DFT results

MGGAC gives a (110) slab of RhCu4Al5 (t_film ≈ 9 Å, surface ∥ parent {310}_cubic, outermost Cu → Co) (remark: doubtful) a WF of 4.3 eV.
WC gives a (110) slab of InSn2Te4 in No. 122 (3.7 Å thin film) a WF of 4.9 eV.
r2SCAN predicts that a (11-20) slab of Ni3Cu2Ga in No. 164 (7.9 Å thin film) has a WF of 4.9 eV.
PBEsol gives the (100) surface of Au2Cu2SnSb in I4mm (8.3 Å film) a WF of 4.6 eV.